Computed values

Q: What does r²SCAN give for the (100) surface of LuPb2 in I4/mmm (5.8 Å film)?
A: The surface energy is 0.75 J/m².

Task: estimate the PET-OMat-S (machine-learned potential) result for the (11-20) face of AgNi2Co3 in #187 (5.1 Å film).
Answer: surface energy 1.85 J/m²

Q: What does optB88-vdW give for the (010) face of wurtzite-stannite ZnAg2SiS4 (13.8 Å film) (remark: doubtful: it includes the strain energy of another functional's geometry)?
A: The surface energy is 0.40 J/m².

Q: What does WC give for the (110) face of AuPdYMg in #216 (11.9 Å film) (remark: doubtful: it includes the strain energy of another functional's geometry)?
A: The surface energy is 1.10 J/m².

Task: estimate the HSE result for the (11-20) face of NiPdLa2Sb2 in #187 (4.5 Å film) (remark: doubtful: it includes the strain energy of another functional's geometry).
Answer: surface energy 0.96 J/m²

Q: What does r²SCAN give for the (11-20) surface of LaIrAs2 in R-3m (8.1 Å film)?
A: The surface energy is 1.16 J/m².

Task: estimate the PET-OMat-S (machine-learned potential) result for the (10-10) surface of HfNiAl in P-62m (17.7 Å film).
Answer: surface energy 2.09 J/m²

Q: What does rev-vdW-DF2 give for the (100) face of Ga2PtMgSr in #44 (8.7 Å film) (remark: doubtful: it includes the strain energy of another functional's geometry)?
A: The surface energy is 1.02 J/m².

Q: What does MACE-MPA-0 (machine-learned potential) give for the (100) face of ZnMgO2 in #51 (19.1 Å film)?
A: The surface energy is 0.70 J/m².

Q: What does GGA-PBEsol give for the (010) surface of In2AlF6 in C2/m (3.6 Å film)?
A: The surface energy is 0.25 J/m².

Q: What does GGA-PBEsol give for the (11-20) surface of Li6AsSb in P-6m2 (11.2 Å film)?
A: The surface energy is 0.62 J/m².

Q: What does HSE give for the (11-20) surface of CuGeAsS in R3m (3.8 Å film) (remark: doubtful: it includes the strain energy of another functional's geometry)?
A: The surface energy is 0.43 J/m².

Q: What does r2SCAN+D3(BJ) give for the (001) face of Zn2CuP2O8 in #2 (12.3 Å film)?
A: The surface energy is 0.56 J/m².

Task: estimate the PET-OMat-S (machine-learned potential) result for the (100) face of CuCo2Ti2 in #127 (10.0 Å film).
Answer: surface energy 1.97 J/m²

Q: What does PET-OMat-S (machine-learned potential) give for the (110) face of Ga2Co3 in #123 (7.9 Å film)?
A: The surface energy is 1.49 J/m².

Task: estimate the PET-OMat-S (machine-learned potential) result for the (11-20) surface of KNaTeBr6 in P312 (7.3 Å film).
Answer: surface energy 0.13 J/m²

Task: estimate the GGA-PBEsol result for the (010) face of Pd2ZrSi2 in #36 (5.6 Å film).
Answer: surface energy 2.06 J/m²

Task: estimate the GGA-PBEsol result for the (001) face of Fe3Si4 in #12 (13.3 Å film).
Answer: surface energy 1.91 J/m²

Q: What does r²SCAN give for the (101) face of Fe3B2 in #127 (3.8 Å film) (remark: doubtful)?
A: The surface energy is 2.95 J/m².

Task: estimate the PET-MAD-S 1.6 (machine-learned potential) result for the (001) surface of PdBiAs in P213 (9.5 Å film).
Answer: surface energy 0.58 J/m²

Q: What does GGA-PBEsol give for the (110) face of LaMg4Ba3 in #123 (14.6 Å film)?
A: The surface energy is 0.55 J/m².

Task: estimate the r²SCAN result for the (110) face of BiCuSF2 in #63 (14.7 Å film).
Answer: surface energy 0.29 J/m²

Q: What does GGA-PBEsol give for the (11-20) face of CdKSbCl6 in #149 (13.7 Å film)?
A: The surface energy is 0.15 J/m².

Q: What does DFT-LDA give for the (11-20) face of SnYCsCl6 in #149 (14.3 Å film) (remark: doubtful: it includes the strain energy of another functional's geometry)?
A: The surface energy is 0.22 J/m².